Calculated properties

Crystal; Symmetry; Case; Theory; Remark; Result
Ru (0001), bare; -; "reaction [C5H14NSi]* + SiH2(NEt2)2 → NEt2* + [C5H14NSi]SiH2(NEt2)* (SiH2(NEt2)2 = bis(diethylamino)silane) at a full inhibitor layer of (dimethylamino)trimethylsilane (bound by SiMe3(NMe2) → SiC5H14N* + ½ H2; 1.9 per nm²), 1.57 nm² cell, gas at 10 Pa"; transition-state theory on r2SCAN+rVV10; "not checked against measurements; from a constrained structure, not a true saddle; with estimated vibrations"; "log₁₀ of the Arrhenius prefactor for the surface reaction starting from the adsorbed state, in s⁻¹, at 250 °C 11.4; log10 of the surface reaction rate constant relative to the adsorbed state, k in s⁻¹, T = 250 °C -21.1"
α-cristobalite SiO2(101) surface with 4.9 single silanol groups per nm²; -; "N atom (in C6H18N3Si; bonded to 2 C and Si; accepting an H bond from O) of the adsorbed product of the step O-H* + SiH(NMe2)3 → O-Si(NMe2)3* + H2, coverage 0.61 per nm²"; r2SCAN ΔSCF on r2SCAN+rVV10 geometries; "not checked against measurements; the product may have lower forms"; "shift in nitrogen 1s binding energy from that of nitrogen bonded to 2 C and Si in tris(dimethylamino)silane vapour 0.58 eV; initial-state N 1s binding-energy shift vs. N bound to 2 C and Si in gas-phase tris(dimethylamino)silane (TDMAS) 1.28 eV; final-state (screening) part of the N 1s shift (relative to N bonded to 2 C and Si in gaseous SiH(NMe2)3) -0.70 eV"
O at an interstitial site in amorphous In-Ga-Zn oxide (In:Ga:Zn = 2:1:3 at. ratio); -; at a site where it rests at charge 0 as a peroxide ion, with O bonded to Zn at 1.95 Å, Zn at 1.97 Å, Zn at 2.43 Å, and O bonded to Zn at 1.95 Å, In at 2.22 Å; r²SCAN; "a learned potential made the glass; not checked against measurements, and a related check on crystals missed; the RPA puts such levels lower in energy; one site in one model"; trap depth E_c − E_t (2-/0) 0.69 eV
hydrogenated amorphous silicon carbide (SiC:H) with 42% H (modelled as Si40C44H60); -; reaction Si-Si + HF → Si-F + H-Si of one molecule with one Si-Si bond, at one 2.4 Å bond picked for a low transition state, with the attacked Si bonded to 3 C and 1 Si, and the leaving Si to 3 C and 1 Si at angles of 96°, 101° and 118° to the bond, at the transition state; r2SCAN+rVV10; "the glass is a bond-switching model; other bonds change too"; "net Bader charge of the silicon atom under attack 2.66 e; net Bader charge on the departing Si 2.49 e; Bader charge q of the F from the incoming molecule -0.74 e; QTAIM charge of the transferred H atom -0.46 e"
In_i in amorphous Al3O3N; -; charge +1, mean over cells; r2SCAN+rVV10 on r2SCAN geometries; "not checked against measurements; a learned potential made the glass"; energy barrier to migrate 10 Å from the most stable site 3.78 eV
disordered RuO2 layer on Ru(0001), with 3.8 OH per nm² (a model of ruthenium's native oxide); -; "reaction MoCl5 → MoCl4* + Cl* at a full inhibitor layer of (dimethylamino)trimethylsilane (bound by SiMe3(NMe2) + H* → SiC3H9* + C2H7N; 2.5 per nm²), 1.57 nm² cell, gas at 10 Pa"; transition-state theory on rev-vdW-DF2//r2SCAN+rVV10; "not checked against measurements; its electronic state is in doubt; one patch of a glass that a learned potential made; the product can fall back, so it assumes a further step that takes 1 s; the top may be a constrained point on the way into the layer; with estimated vibrations"; "log10 of the net rate per site in s⁻¹ at 250 °C, ignoring competing reactions -14.0; log10 of the net rate per site in s⁻¹ at 400 °C, ignoring competing reactions -14.2; log10 of the net rate per site in s⁻¹ at 550 °C, ignoring competing reactions -14.2"
non-crystalline InGaZnO4; -; "Zn atom (bonded to 4 O; 2.55 Å from the defect) at an O vacancy holding one H (charge -1; as H on metal; the missing O was bonded to 1 In, 1 Ga and 1 Zn; nearest metals In at 1.6 Å, Ga at 1.7 Å, Zn at 2.5 Å, Zn at 2.7 Å and Ga at 3.7 Å)"; r²SCAN; "such values missed their lab check; a learned potential made the glass; metals trap two of the electrons, and in HSE06 such forms are almost never as stable as charge +1"; "⁶⁷Zn quadrupole coupling constant (C_Q) 34.5 MHz; EFG asymmetry parameter η 0.83"
AlCpCl adsorbed on Al/Co-terminated CoAl(110); -; -; rev-vdW-DF2; -; intra-adsorbate Al–Cl bond length 2.14 Å
gaseous Pt(CO)3(NH3); -; name: amminetricarbonylplatinum; PBE0-D3(BJ)//ωB97X-D3(BJ); not checked against measurements; "vertical ionization energy 8.40 eV; adiabatic ionisation potential (AIP) 7.48 eV; vertical electron affinity (VEA) 0.43 eV; AEA (anion consists of loosely bound fragments) 1.42 eV; vertical detachment energy of the anion (weakly bound fragments) 1.66 eV"
pristine (100) surface of TiN; -; "reaction MoCl5 → MoCl4* + Cl* at a full inhibitor layer of butyltrihydroxysilane (bound by Si(nBu)(OH)3 → SiC4H11O3* + ½ H2; 5.6 per nm²), 1.78 nm² cell"; optB88-vdW//r2SCAN+rVV10; "not checked against measurements; a surface atom is drawn up, over an unknown barrier; from a constrained structure, not a true saddle"; "transition-state energy referenced to the reactants at infinite separation 4.52 eV; transition-state energy difference between the inhibited and uninhibited surfaces (inhibited − uninhibited, each at its best site) 9.59 eV"
amorphous In-Ga-O with In:Ga = 3:1; -; "O atom (bonded to 1 In and 2 Ga; 2.73 Å from the defect) at an O vacancy holding one H (charge -1; as H on metal; the missing O was bonded to 2 In and 2 Ga; nearest metals Ga at 2.0 Å, In at 2.2 Å, In at 2.4 Å, Ga at 2.5 Å and Ga at 3.3 Å)"; r²SCAN; "not checked against measurements; a learned potential made the glass; it may ionize in a larger cell; metals trap two of the electrons, and in HSE06 such forms are almost never as stable as charge +1; includes a lasting rearrangement of the glass; without the cell's charged background, about 0.2 eV higher per unit of positive charge; with the core hole its sign may differ"; "initial-state ΔBE(O 1s) vs. the O mean in the defect-free film 0.33 eV; initial-state chemical shift of the O 1s XPS binding energy from the same atom's defect-free value 0.15 eV"
neutral complex [Ru(SO4)(OH)(H2O)4] in water; -; "octahedral, doublet, ligand bound by 1 sulfuryl O; ligand, in any protonation state: sulfate"; ωB97M-V/SMD//B3LYP-D4 with no outer waters; -; "HOMO level -9.210 eV; orbital energy of the possibly diffuse LUMO -0.502 eV; Gibbs energy of solvation in a continuum solvent -282.7 kJ mol⁻¹; dipole magnitude 22.17 D"
gas-phase dissociative ionization e⁻ + AlCl2(NMe3) → AlCl2⁺ + NMe3 + 2 e⁻; -; -; ωB97M-V//ωB97X-D3(BJ); not checked against measurements; minimum energy thermochemically required for the reaction at 0 K 9.10 eV
Sb_Co defect 0.7 Å beneath the Si-terminated (111) surface of CoSi2; -; Sb relaxes off the site; rev-vdW-DF2; "this method missed its lab check on pure metals; the thin clean slab is slightly more stable with its upper planes slid; reference state: metastable, as a structure with a displaced host atom lies lower"; energy of segregation from the corresponding site 3.8 Å deep to this site (negative if favorable) -2.66 eV
a-Al2O3 with a surface OH coverage of 7.2 per nm²; -; "reaction MoCl5 → MoCl4* + Cl* at a full inhibitor layer of butanoic acid (bound by nPrCOOH + OH* → C4H7O2* + H2O; 4.5 per nm²), less one molecule per cell,, 1.11 nm² cell, gas at 10 Pa"; transition-state theory on r2SCAN+rVV10; "not checked against measurements; no saddle was found; one patch of a glass that a learned potential made; the product can fall back, so it assumes a further step that takes 1 s; the products lie above the transition state; the reference layer relaxed to a lower form; the slab has a lower form; with estimated vibrations"; "log10 of the net rate per site in s⁻¹ at 250 °C, ignoring competing reactions -13.0; log10 of the net rate per site in s⁻¹ at 400 °C, ignoring competing reactions -12.4; log10 of the net rate per site in s⁻¹ at 550 °C, ignoring competing reactions -12.7"
gas-phase dissociation HfCl3(SMe) → HfCl2(SMe) + Cl; -; -; ωB97M-V//ωB97X-D3(BJ); not checked against measurements; bond dissociation energy D_0 5.33 eV
single Ru atom on unsupported monolayer hexagonal BN with a six-atom ring hole passivated by 6 H, one per rim atom; -; where it lands; r2SCAN+rVV10; the atom pulls one of the sheet's from its place; "electrons lost by Ru according to Bader charge analysis 0.16 e; Hirshfeld moment on Ru 0.00 Bohr magnetons; net spin moment 0 Bohr magnetons; minimum Ru–H distance 1.57 Å; minimum Ru–B distance 2.03 Å; minimum Ru–N distance 2.15 Å"
amorphous phase of In-Ga-Zn-O with 3:1:2 cation stoichiometry; -; O atom (bonded to 1 In, 1 Ga and 2 Zn at 1.87 to 2.15 Å), defect-free, quenched sample 1; r²SCAN; "such values missed their lab check; a learned potential made the glass"; "NQCC C_Q for ¹⁷O 2.79 MHz; EFG asymmetry parameter η 0.61"
clean Cu(111) vs. SiOCH modelled as methylated a-SiO2 with 2.8 Si-CH3/nm² and 1.4 OH/nm²; -; "initial uptake of Si2Cl6 after the inhibitor (dimethylamino)trimethylsilane (100 Pa; a layer with a one-molecule gap in each cell wherever it stays, which leaves SiOCH with none), precursor at 10 Pa"; transition-state theory on r2SCAN+rVV10 (no better than guessing on published processes); "this method missed its lab check on sticking probabilities; first steps on ideal surfaces, not a film's selectivity; one patch of a glass that a learned potential made; the slab may have a lower form; this approach missed its lab check on selectivity; uptake on Cu(111) may be too low"; "lg of the substrate-to-substrate uptake rate ratio, Cu(111) divided by SiOCH, T = 250 °C 4.2; lg of the substrate-to-substrate uptake rate ratio, Cu(111) divided by SiOCH, T = 400 °C 3.6; lg of the substrate-to-substrate uptake rate ratio, Cu(111) divided by SiOCH, T = 550 °C 3.0"
anatase TiO2:Sc,Sb (2 Sc and 2 Sb at Ti sites, 8-formula-unit cell); -; lowest arrangement found, stress-free, space group P2221, the ideal anatase cell's axes a ≤ b; PBEsol; not checked against measurements; "length of lattice vector a 3.846 Å; b-axis length 3.846 Å; lattice parameter c 9.995 Å; V/f.u. 36.96 Å3; max. cell-angle deviation from 90° 0.1 deg"
Rh(CH2CHCH2)(CH2CHCH) adsorbed on Rh(211); -; -; rev-vdW-DF2; -; "Bader charge on the adsorbate (net) -0.36 e; ΔΦ (after minus before adsorption) at one adsorbate per 1.07 nm² -0.80 eV; harmonic ν_max of the adsorbate 3098 cm-1"
cubic tantalum carbide; -; defect pair of an oxygen-for-carbon substitution and a carbon-site vacancy, in the lowest form on its migration path; PBEsol; not checked against measurements; relaxation volume -0.8 Å3
gaseous MoOCl2(py); -; name: dichlorooxo(pyridine)molybdenum; ωB97M-V//ωB97X-D3(BJ); "not checked against measurements; a ground state's spin is unsure; spin-contaminated"; adiabatic electron affinity (EA_a) 1.49 eV
Na and Ga co-doped wurtzite ZnO (25% and 25% of cation sites, respectively); -; stress-free, one quasi-random Zn24Na12Ga12O48 cell, lowest unconstrained path found for polarization reversal in 48 formula units; r²SCAN; not checked against measurements; barrier height for polarization switching 32.1 meV per formula unit
glassy GeO2; -; reaction Ge-O + HF → Ge-F + H-O of one molecule with one Ge-O bond, at one 1.75 Å bond picked as typical, with the attacked Ge bonded to 4 O, and the leaving O to 2 Ge at an angle of 132° to the bond; r2SCAN on r2SCAN+rVV10 geometries; "not checked against measurements; a learned potential made the glass"; energy of the pre-reaction complex relative to the gas-phase molecule and the bare glass -0.27 eV
freestanding (10-10)-oriented film of wurtzite AlN (P63mc, 6 cation layers thick); -; 2×1 cell, with 2 H2O taken up on each face per 31 Å² cell; r2SCAN+rVV10; "not checked against measurements; sensitive to the arrangement of H; the k-mesh can miss a band edge"; "IP (average of both sides) 6.25 eV; electron affinity referenced to the mean vacuum level of the two surfaces 2.12 eV; calculated electronic band gap (counting any surface states) 4.13 eV"
gaseous SnH2(NMe2)2⁺; -; doublet, cation of: bis(dimethylamido)dihydridotin; ωB97X-D3(BJ); -; "Hirshfeld charge of the tin atom 0.64 e; q_Hirshfeld of each terminal H on the central Sn -0.04 e; lowest charge on any dimethylamino ligand from Hirshfeld population analysis -0.01 e; most positive Hirshfeld partial charge on a single N(CH3)2 ligand 0.44 e; net Hirshfeld spin population at the Sn site 0.02; Hirshfeld spin population per terminal H on the central Sn 0.01"
ruthenium aluminide (RuAl); Pm-3m, #221; substitutional Mo on the Ru sublattice at an anti-phase boundary on (110), with a shift of 1/2[1-11], after sliding sideways from the ideal structure; RPBE on r2SCAN geometries; "not checked against measurements; the reference site may not be converged"; E_seg at the site nearest the fault plane, negative for binding -0.380 eV
V_O in a-In-Ga-O (In:Ga = 1:5); -; 180-atom sample no. 1, Fermi level at the conduction band minimum, against ½O2; HISS; "a learned potential made the glass; not checked against measurements"; "min. E_f over sites (charge state +2) 3.92 eV; min. E_f over sites (charge state 0) 3.42 eV"
BFI⁺ → BF⁺ + I (gas phase); -; -; ωB97M-V//ωB97X-D3(BJ); not checked against measurements; 0 K dissociation energy 4.85 eV
amorphous In-Zn-O with In:Zn = 1:5; -; "Zn atom (neighbours O at 1.93, 1.96, 1.97 and 2.02 Å; nearest metal Zn at 2.97 Å; 2.41 Å from the defect) at interstitial H (charge 0; as H on metal; nearest metals Zn at 1.7 Å, Zn at 1.7 Å, Zn at 2.4 Å, Zn at 2.5 Å and Zn at 2.9 Å)"; LAK on r2SCAN geometries; "a learned potential made the glass; the structure isn't a minimum in HSE06; the isotropic part lacks core polarization; this form is never the stable one in HSE06"; "isotropic ⁶⁷Zn hyperfine coupling constant -8.4 MHz; principal ⁶⁷Zn hyperfine coupling constant of smallest magnitude -7.5 MHz; intermediate-magnitude principal component of the zinc-67 hyperfine interaction -7.8 MHz; principal ⁶⁷Zn HFCC (largest in magnitude) -10.0 MHz"
elementary step MoO(OH)Br2* → MoO2Br2* + H* on Si-terminated MoSi2(10-11) (hexagonal phase); -; -; r2SCAN+rVV10//rev-vdW-DF2; this method puts whole depositions too far uphill; energy of reaction with all species adsorbed separately -0.76 eV